compound	space group	case	method	change in volume [%]
tetragonal Mn-Ni-Zn compound MnNiZn$_{6}$	I4/mmm, tetragonal	P = 12 GPa	r²SCAN	-8.125
tetragonal YbFCl	P4/nmm, tetragonal	P = 3 GPa	HSE	-4.662
rhombohedral Y$_{3}$AlO$_{6}$ (yttrium aluminum oxide)	R3, rhombohedral	P = 9 GPa	GGA-PBEsol	-5.540
rhombohedral SrSnZr$_{2}$O$_{6}$ (strontium tin zirconium oxide)	R3, rhombohedral	P = 8 GPa	HSE	-15.53
tetragonal In$_{2}$Cu$_{2}$BiSb (indium copper bismuth antimonide)	P-4m2, tetragonal	P = 2 GPa	r²SCAN	-2.720
rhombohedral HfSTe	R-3m, rhombohedral	P = 8 GPa	r2SCAN+rVV10	-14.48
tetragonal Ir-Co-Al compound Ir$_{5}$CoAl$_{4}$	P4/mmm, tetragonal	P = 20 GPa	GGA-PBEsol	-6.529
tetragonal CTe$_{2}$	P4$_{2}$/mnm, tetragonal	P = 2 GPa	HSE06+D3	-22.94